Computed values

We ran r²SCAN+U on Ba2NdCu3O6 in P4/mmm and found that its E_f is -2.15 eV/atom. We ran r²SCAN+rVV10 on monoclinic CrBrF6 in P2_1 and found that its number of electrons in occupied 3d states per Cr atom is 3.9, its VBM-referenced center of mass of the occupied Cr 3d partial DOS is -1.94 eV, its number of electrons in occupied 4p states per Br atom is 3.3, its VBM-referenced center of mass of the occupied Br 4p partial DOS is -4.75 eV, its number of electrons in occupied 2p states per F atom is 5.5 and its VBM-referenced center of mass of the occupied F 2p partial DOS is -4.20 eV. We ran hybrid DFT (HSE06) on triclinic TiNa2KCl6 in P1 and found that its calculated direct gap E_g^dir is 2.74 eV. We ran DFT (r2SCAN) on orthorhombic Ir3Zr2Hf in Immm and found that its mean interband ε″ (800–2500 nm) is 33. We ran hybrid DFT (HSE06) on trigonal Ag2CaSrSb2 in P-3m1 and found that its calculated bandgap energy is 0.30 eV. We ran r²SCAN+rVV10 on monoclinic ScAgI4 in P2/m and found that its effective mass of electrons along the crystallographic b axis is 0.44 m_0 and its conduction-band effective mass 3° off the bc-plane normal is 46 m_0. We ran DFT (r2SCAN) on Ag4AuAl in Cmmm and found that its average net Bader charge per Ag atom is -0.08 e, its average net Bader charge per Au atom is -0.99 e and its average net Bader charge per Al atom is 1.30 e. We ran r²SCAN+rVV10 shifted to the HSE06 gap on tetragonal Rb4AsCl in I4_1/amd and found that its RI (long-wavelength limit) is 2.36, its electronic dielectric constant is 5.55, its 589 nm refractive index is 2.33, its Δn (long-wavelength limit) is 0.061, its 589 nm birefringence is 0.407 and its direct absorption edge (α = 1 μm⁻¹) is 0.74 eV. We ran DFT (r2SCAN) on rhombohedral Ni4MgP2 in R-3m and found that its number of electrons in occupied 3d states per Ni atom is 8.9, its nickel 3d band centre (filled states only, Fermi level at zero) is -2.43 eV, its number of electrons in occupied 3p states per P atom is 4.0 and its phosphorus 3p band centre (filled states only, Fermi level at zero) is -5.55 eV. When tetragonal InPt7Ho12 in I4/mcm is calculated with DFT (r2SCAN), the total DOS at the Fermi energy calculated with SOC is 0.71 per eV per atom. When NASICON-type NaTi2As3O12 is calculated with DFT (r2SCAN), the number of electrons in occupied 2p states per O atom is 5.0 and the VBM-referenced center of mass of the occupied O 2p partial DOS is -2.49 eV. When Pd2CuAg2 in C2/c is calculated with DFT (r2SCAN), the average net Bader charge per Pd atom is -0.19 e, the average net Bader charge per Cu atom is 0.23 e and the average net Bader charge per Ag atom is 0.07 e. When K4BiNp3S8 in R-3m is calculated with r²SCAN+rVV10, the E_f is -1.70 eV/atom. We ran DFT (r2SCAN) on Ac2OsO6 in P21/c and found that its average net Bader charge per Ac atom is 2.34 e, its average net Bader charge per Os atom is 2.47 e and its average net Bader charge per O atom is -1.19 e. We ran DFT (r2SCAN) on monoclinic PtNiP in P2_1/m and found that its volume-normalised absorption cross-section of a small spherical particle in water over 400–700 nm is 18 μm²/μm³ and its volume-normalised absorption cross-section of a small spherical particle in water over 700–1350 nm is 5.1 μm²/μm³. When ZrTaN in P4/nmm is calculated with DFT (r2SCAN), the volume-normalised absorption cross-section of a small spherical particle in water over 400–700 nm is 21 μm²/μm³ and the volume-normalised absorption cross-section of a small spherical particle in water over 700–1350 nm is 5.8 μm²/μm³. When monoclinic Ga2Zn5Pt4 in P2/m is calculated with DFT (r2SCAN), the average Bader volume of Pt is 20.5 Å³, the average Bader volume of Zn is 13.0 Å³ and the average Bader volume of Ga is 14.8 Å³. We ran DFT (r2SCAN) on tetragonal Ti2Cu2La2Ra2O11 in P4/mmm and found that its E_f is -2.90 eV/atom. When orthorhombic NdC6N9 in Cmcm is calculated with hybrid DFT (HSE06) (remark: 4f levels left out), the calculated direct gap E_g^dir is 4.85 eV. When tetragonal ordered KI0.2Br0.8 in I4/mmm is calculated with r²SCAN+rVV10 shifted to the HSE06 gap, the direct absorption edge (α = 1 μm⁻¹) is 5.39 eV, the calculated absorption edge offset above E_g is 0.26 eV, the direct absorption edge (α = 10 μm⁻¹) is 6.17 eV, the α_dir(589 nm) is 0.00 per μm and the photovoltaic efficiency limit of a 0.5 μm film from direct optical transitions is 0.0 %. We ran DFT (r2SCAN) on orthorhombic Pt2Mg5Ca in Immm and found that its unscreened intraband plasma energy is 5.37 eV, its minimum unscreened ħω_p over polarizations is 5.15 eV, its energy of the lowest-lying plasmon is 8.76 eV, its −ε_1/ε_2 at 633 nm is 1.2, its solar-weighted absorptance of an optically thick sample is 26 % and its luminous transmittance T_lum for a 10 nm thin film is 36 %. When tetragonal Co3Fe5 in P4/mmm is calculated with DFT (r2SCAN), the magnetic polarization J is 2.45 T and the Fermi-level spin polarization is -6 %. When orthorhombic InRu6Zr5 in Immm is calculated with DFT (r2SCAN), the EFG tensor eigenvalue V_zz for In is -1.01 ×10²¹ V/m², the asymmetry parameter of the electric field gradient at In is 0.42, the In quadrupolar coupling constant C_Q (absolute value) is 18.8 MHz and the highest zero-field quadrupole resonance frequency of the In nuclei is 3.09 MHz. We ran DFT (r2SCAN) on tetragonal InPt6Y in P4/mmm and found that its unscreened intraband plasma energy is 4.46 eV, its minimum unscreened ħω_p over polarizations is 4.24 eV, its energy of the lowest-lying plasmon is 21.82 eV, its solar-weighted absorptance of an optically thick sample is 40 %, its luminous transmittance T_lum for a 10 nm thin film is 14 % and its spectral width of the hyperbolic regime is 0.00 eV. We ran r²SCAN+rVV10 on rhombohedral Ga2La2Te in R-3m and found that its bulk modulus B is 64 GPa. When orthorhombic Ga3AgSr4 in Pmm2 is calculated with DFT (r2SCAN), the volume-normalised absorption cross-section of a small spherical particle in water over 400–700 nm is 29 μm²/μm³ and the volume-normalised absorption cross-section of a small spherical particle in water over 700–1350 nm is 8.8 μm²/μm³. We ran r²SCAN+U on BaPuTi2O6 in P4/mmm and found that its product of resistivity and electron mean free path along the least favourable axis is 32.2 ×10⁻¹⁶ Ω m² and its spin polarization of the current is 100 %. We ran r²SCAN shifted to the HSE06 gap on Cs2BaP2O6 in R-3m and found that its RI (long-wavelength limit) is 1.69, its electronic dielectric constant is 2.85, its 589 nm refractive index is 1.71, its Δn (long-wavelength limit) is 0.011, its 589 nm birefringence is 0.010 and its Abbe number V_d is 54. When orthorhombic Zn2Ag3Sr in Cmcm is calculated with DFT (r2SCAN), the unscreened intraband plasma energy is 4.83 eV, the minimum unscreened ħω_p over polarizations is 3.45 eV, the energy of the lowest-lying plasmon is 7.93 eV, the −ε_1/ε_2 at 633 nm is 1.0, the solar-weighted absorptance of an optically thick sample is 27 % and the luminous transmittance T_lum for a 10 nm thin film is 31 %. When monoclinic C8H7ClO2Ru in P2_1/c is calculated with r²SCAN+rVV10, the E_f is -0.27 eV/atom. We ran r²SCAN+rVV10 on CsPbYBr6 in P312 and found that its calculated bandgap energy is 4.31 eV. We ran r²SCAN+rVV10 on orthorhombic Sn2InBiSe5 in Cmc2_1 and found that its EFG tensor eigenvalue V_zz for Bi is 2.99 ×10²¹ V/m², its asymmetry parameter of the electric field gradient at Bi is 0.63, its Bi quadrupolar coupling constant C_Q (absolute value) is 30.5 MHz, its highest zero-field quadrupole resonance frequency of the Bi nuclei is 4.92 MHz, its EFG tensor eigenvalue V_zz for In is -6.55 ×10²¹ V/m² and its asymmetry parameter of the electric field gradient at In is 0.91.